Computed values

gaseous AlCl2(PH3), name: dichloro(phosphine)aluminium by ωB97X-D3(BJ) → q_Hirshfeld(Al) 0.22 e, charge on each chlorine atom by Hirshfeld partitioning -0.26 e, total Hirshfeld charge q of the PH3 moiety 0.29 e, Hirshfeld N_α − N_β for the Al atom 0.75, Hirshfeld atomic spin population of each Cl 0.08, Hirshfeld spin on the phosphine ligand 0.10
low-density a-InGaZnO4 model with ρ = 4.75 g·cm⁻³, Ga atom (bonded to 4 O at 1.83 to 1.87 Å) (the higher in coupling of 2 such), defect-free, quenched sample 5 by HSE06 on r²SCAN geometries (remark: such values missed their lab check; a learned potential made the glass) → C_Q(⁷¹Ga) 8.1 MHz
amorphous ternary oxide containing gallium and zinc in a mole ratio of 1 to 5, O atom (bonded to 1 Ga and 2 Zn at 1.84 to 1.95 Å), defect-free, quenched sample 2 by r²SCAN with semicore states (remark: such values missed their lab check; a learned potential made the glass; the sign means little, as η is near 1) → C_Q (e²qQ/h) of ¹⁷O 4.63 MHz
CuAl(110) surface in C2/m, monoclinic, outer planes as cut: Al/Al/Al/Cu at depths of 0.0/0.5/0.9/1.4 Å, axes: 12.1 × 4.1 × 6.9 Å by optB88-vdW//rev-vdW-DF2 (remark: not checked against measurements; the surface reconstructs far from this termination) → WF 4.4 eV
bare TiN(100) surface, reaction RuO4 → RuO3* + O* at a full inhibitor layer of trimethoxy(propyl)silane (bound by Si(nPr)(OMe)3 → SiC5H13O2* + CH3O*; 1.7 per nm²), less one molecule per cell,, 1.78 nm² cell by rev-vdW-DF2//r²SCAN+rVV10 (remark: not checked against measurements; its electronic state is in doubt; other bonds change too) → ΔE_rxn (separated reactants → adsorbed products) -7.74 eV
Al(N(CH3)2)(CH3)2 adsorbed on Mo(110) by rev-vdW-DF2 (remark: this method missed its lab check; some starts fell apart, so it may be short-lived) → adsorbate binding energy (negative = attractive) -2.44 eV, formation energy ΔE_f with respect to solid aluminum and gaseous CH4, NH3 and H2 0.40 eV
nitrogen-on-oxygen substitutional defect in amorphous indium-gallium-zinc oxide (In:Ga:Zn molar ratio of 1:1:2), at an O site originally bonded to Zn at 1.96 Å, Zn at 1.97 Å, Zn at 2.12 Å, In at 2.17 Å, Fermi level at the conduction band minimum, against ½N2 and ½O2 by HISS (remark: a learned potential made the glass; not checked against measurements, and a related check on crystals missed; a single hole may be bound too weakly; one site in one model) → charged-state formation energy (q = 0) 4.65 eV
ScAl7N8 in Cm, La on Sc's site, an ordered alloy by r²SCAN with HSE06 band edges → most positive stable charge state 1 e, lower end of the stable charge-state range 0.00 e
O-atom loss on electron ionization of gaseous RuO2(OH)2 (products: RuO(OH)2⁺ + O + 2 e⁻) by B2GP-PLYP-D3(BJ)//ωB97X-D3(BJ) (remark: not checked against measurements; spin-contaminated) → reaction threshold energy from thermochemistry at 0 K 13.99 eV
unsupported 8-cation-layer Hf0.5Zr0.5O2 (100) slab cleaved from the tetragonal P42/nmc phase, indexed on a 3.6 × 3.6 × 5.2 Å cell, Hf and Zr in alternate planes, with 1 H2O taken up on each face per 37 Å² cell by r²SCAN+rVV10 (remark: not checked against measurements; it may have no barrier to the lower form; sensitive to the arrangement of H; only metastable) → mean cation–anion bond length in cation layer 1 (numbered from the higher-vacuum-level side) 2.082 Å, mean cation–anion bond length in cation layer 2 (numbered from the higher-vacuum-level side) 2.125 Å, mean cation–anion bond length in cation layer 3 (numbered from the higher-vacuum-level side) 2.178 Å, mean cation–anion bond length in cation layer 4 (numbered from the higher-vacuum-level side) 2.158 Å, mean cation–anion bond length in cation layer 5 (numbered from the higher-vacuum-level side) 2.166 Å, mean cation–anion bond length in cation layer 6 (numbered from the higher-vacuum-level side) 2.148 Å
reaction N2O(g) → N2(g) + O(g), parent molecule: nitrous oxide by CCSD(T)//ωB97X-D3(BJ) (remark: not checked against measurements) → bond dissociation energy (BDE) at 0 K 1.57 eV
H_i defect in amorphous In-Sn oxide, cation ratio In:Sn = 9:1, charge +1, as a hydroxyl whose O is bonded to In at 2.24 Å, In at 2.32 Å, In at 2.43 Å, with the next O 2.27 Å from H by r2SCAN (remark: a learned potential made the glass; this method's wavenumbers just missed their lab check) → harmonic O-H stretching frequency 3724 cm^-1, oxygen–hydrogen bond length 0.967 Å, net Bader charge of H 0.55 e
oxygen vacancy near the a-HfO2/a-InGa3Zn2O8 interface, 2.0 Å into the amorphous HfO2 from interface 1, total charge +1, reaction: H in the O vacancy → the vacancy + H on a nearby anion by HSE06 (remark: one path at one site in one model; may include a change elsewhere in the stack; the products have a lower arrangement; not checked against measurements) → activation energy of the reverse reaction 0.27 eV, reaction energy ΔE_r (E_FS − E_IS) 1.30 eV
bare InP(110), reaction Si (adatom) + In (top layer) → Si (top layer) + In (adatom) (an adatom's exchange into the top layer), 1.47 nm² cell by r²SCAN+rVV10 (remark: not checked against measurements) → reaction energy (negative = exothermic) -1.24 eV
NiSi (nickel monosilicide) in Pnma, orthorhombic, freestanding 1.17 nm thick membrane with (010) surface orientation, made, 7 atomic layers, with 3.5 N atoms/nm² adsorbed in an ordered layer on the top face by RPBE on rescaled r²SCAN geometries (remark: not checked against measurements) → energy of adsorption per nitrogen atom from 1/2 N2, negative when bound, neglecting zero-point vibrations -0.60 eV
OH-terminated SiO2(101) (α-cristobalite, single silanols, 4.9 OH nm⁻²), etch step (*O)3Si(NH2) + HF(g) → (*O)2SiF(NH2) + *OH (HF breaking the Si-O back bond), 1.63 nm² cell by HSE06-D3(BJ)//r²SCAN+rVV10 with a ωB97M-V cluster correction (remark: not checked against measurements) → initial-state adsorption energy E_ad (negative for binding) -0.73 eV, E(product) − E(separated reactants) 0.30 eV